Calculated properties

corundum (Al2O3), O(i) defect, charge +2, spin 1, about C1 symmetry, nucleus: O with 4 Al at 1.87 to 2.03 Å, 2.29 Å from the atom with the most spin
functional: PBEsol on HSE06 geometries
remark: a lower, rearranged state exists; the ground state is unsure
¹⁷O hyperfine coupling (Axx + Ayy + Azz)/3: -4.44 MHz
anisotropic ¹⁷O hyperfine coupling constant b (A∥ = a + 2b): -8.11 MHz
¹⁷O quadrupolar coupling constant CQ: 1.47 MHz
net unpaired spin inside the atomic Voronoi polyhedron: 0.097 electrons

sinoite (Si2N2O), O(N) defect, charge 0, spin 1/2, about C1 symmetry, nucleus: O with 2 Si at 1.63 Å, part of the defect, 2.9 Å from the atom with the most spin
functional: r²SCAN on HSE06 geometries
remark: this charge is never the stable one; in a test radical the isotropic part was over 25% off the all-electron value
¹⁷O hyperfine coupling (Axx + Ayy + Azz)/3: -0.09 MHz
anisotropic ¹⁷O hyperfine coupling constant b (A∥ = a + 2b): -0.16 MHz

α-quartz SiO2 (space group P3221, #154), P(Si)-V(O), charge 0, spin 1/2, about C1 symmetry, nucleus: O with 2 Si at 1.61 to 1.64 Å, 1.64 Å from the atom with the most spin, the lower in isotropic coupling's size of 2 such
functional: hybrid DFT (HSE06)
¹⁷O hyperfine coupling (Axx + Ayy + Azz)/3: -39.0 MHz
anisotropic ¹⁷O hyperfine coupling constant b (A∥ = a + 2b): -2.68 MHz
¹⁷O quadrupolar coupling constant CQ: -5.57 MHz
η: 0.12
net unpaired spin inside the atomic Voronoi polyhedron: 0.018 electrons
l = 0 projected spin population in the atom's PAW sphere: 0.004 electrons

monoclinic HfO2 (space group P21/c, #14), C(i) defect, charge +3, spin 1/2, about C1 symmetry, nucleus: O with 1 C at 1.36 Å and 3 Hf at 2.19 to 2.33 Å, 1.36 Å from the atom with the most spin
functional: r²SCAN on HSE06 geometries
remark: this charge is never the stable one; in a test radical the isotropic part was over 25% off the all-electron value
¹⁷O hyperfine coupling (Axx + Ayy + Azz)/3: -42.7 MHz
anisotropic ¹⁷O hyperfine coupling constant b (A∥ = a + 2b): -18.3 MHz

Ga1 In1 O4 Zn1 (space group P2/m, #10), Zn(Ga)-H(i), Ga and Zn ordered in rows, charge +1, spin 1/2, about C1 symmetry, nucleus: O with 1 Ga at 1.94 Å and 2 Zn at 2.05 to 2.06 Å, with the most spin
functional: PBEsol on HSE06 geometries
¹⁷O hyperfine coupling (Axx + Ayy + Azz)/3: -17.2 MHz
anisotropic ¹⁷O hyperfine coupling constant b (A∥ = a + 2b): -52.0 MHz
¹⁷O quadrupolar coupling constant CQ: -2.76 MHz
net unpaired spin inside the atomic Voronoi polyhedron: 0.348 electrons

hafnon (HfSiO4), V(Hf) defect, charge +2, spin 1, about C2 symmetry, nucleus: O with 1 Si at 1.60 Å and 2 Hf at 2.14 to 2.29 Å, 2.78 Å from the atom with the most spin, mean of 2 alike
functional: hybrid DFT (HSE06)
remark: the state is in doubt
¹⁷O hyperfine coupling (Axx + Ayy + Azz)/3: -0.73 MHz
anisotropic ¹⁷O hyperfine coupling constant b (A∥ = a + 2b): -2.23 MHz
¹⁷O quadrupolar coupling constant CQ: -2.89 MHz
η: 0.80
net unpaired spin inside the atomic Voronoi polyhedron: 0.022 electrons
net p-electron spin within the atom's projector augmented-wave sphere: 0.021 electrons

monoclinic ZrO2, As(Zr) defect, charge -2, spin 1/2, about C1 symmetry, nucleus: O with 3 Zr at 2.05 to 2.16 Å, 2.42 Å from the atom with the most spin
functional: PBEsol on HSE06 geometries
remark: this charge is never the stable one
¹⁷O hyperfine coupling (Axx + Ayy + Azz)/3: -21.7 MHz
anisotropic ¹⁷O hyperfine coupling constant b (A∥ = a + 2b): -4.28 MHz
net unpaired spin inside the atomic Voronoi polyhedron: 0.042 electrons

β-Ga2O3, V(Ga) defect, charge 0, spin 1/2, on the Ga site with 4 O at a mean 1.84 Å, about C1 symmetry, nucleus: O with 3 Ga at 1.84 to 1.92 Å, 2.56 Å from the atom with the most spin
functional: DD-PBE0 on HSE06 geometries
remark: this charge is never the stable one
¹⁷O hyperfine coupling (Axx + Ayy + Azz)/3: -4.85 MHz
anisotropic ¹⁷O hyperfine coupling constant b (A∥ = a + 2b): -2.68 MHz
¹⁷O quadrupolar coupling constant CQ: 6.90 MHz
net unpaired spin inside the atomic Voronoi polyhedron: 0.013 electrons

wurtzite ZnO (space group P63mc, #186), Cu(Zn)-H(i), charge +1, spin 1/2, about Cs symmetry, nucleus: O with 1 Cu at 1.84 Å and 3 Zn at 1.98 to 2.02 Å, 1.84 Å from the atom with the most spin, mean of 2 alike
functional: PBEsol on HSE06 geometries
¹⁷O hyperfine coupling (Axx + Ayy + Azz)/3: -8.14 MHz
anisotropic ¹⁷O hyperfine coupling constant b (A∥ = a + 2b): -16.8 MHz
¹⁷O quadrupolar coupling constant CQ: -1.75 MHz
net unpaired spin inside the atomic Voronoi polyhedron: 0.102 electrons